Simulation summary

1. α-Bi2Se3, point defect Cl_Se, on the 6c site with 3 Bi neighbours at a mean 2.85 Å: DD-RSH-CAM Cl–Bi nearest-neighbour bond length for charge +1 2.92 Å, magnitude of the Cl displacement from its lattice site for defect charge +1 0.16 Å